Simulation summary

When monoclinic NO2 (P21/c) (at 2 GPa) is calculated with HSE06+D3, the softest optical mode frequency at q = 0 (negative if unstable) is 60.07 1/cm.
When rhombohedral Ga2NP (R3m, #160) (-1.5% biaxial strain parallel to (0001)) is calculated with PBEsol, the softest optical mode frequency at q = 0 (negative if unstable) is 63.97 1/cm.
When C15 Ir2Y is calculated with PBEsol, the softest optical mode frequency at q = 0 (negative if unstable) is 55.00 1/cm.
We ran PET-OMat-S (machine-learned potential) on Ga3AlAs3N (Pmm2) (on the lattice of Ga3AlP3N) and found that its softest optical mode frequency at q = 0 (negative if unstable) is 42.85 1/cm.